At the HSE06+SOC level, positive charge carriers (holes) in orthorhombic ordered MgTe0.75S0.25 (Pmn21) shows a peak τ-scaled power factor σS²/τ at 300 K of 7.9 ×10¹⁰ W/(m K² s), a peak τ-scaled power factor σS²/τ at 600 K of 17 ×10¹⁰ W/(m K² s) and a peak τ-scaled power factor σS²/τ at 900 K of 22 ×10¹⁰ W/(m K² s).
According to r²SCAN+SOC, positive charge carriers (holes) in orthorhombic Sr2YAlS5 (Cmc21) has a peak τ-scaled power factor σS²/τ at 300 K of 4.7 ×10¹⁰ W/(m K² s), a peak τ-scaled power factor σS²/τ at 600 K of 11 ×10¹⁰ W/(m K² s) and a peak τ-scaled power factor σS²/τ at 900 K of 19 ×10¹⁰ W/(m K² s).